- GaAlTi4C2 (P-3m1, #164), m/n superlattice, m = 2, n = 2: RPBE density of states within about 0.4 eV of the Fermi level 0.382 states/eV per atom
- MoSeTe, free-standing 2D crystal, 180°-twisted bilayer, Te-on-Se stacking: PBE+D3(BJ) (remark: doubtful) electron affinity 4.7 eV